AgLiAl2O4 [P-6m2, #187] by SevenNet-l3i5 (machine-learned potential) → volume 10.7 Å³/atom
Pt2CoCr [P4/mmm, #123], (001) in-plane biaxial strain of +3% by r2SCAN+SOC → magnetic moment 1.30 μB per atom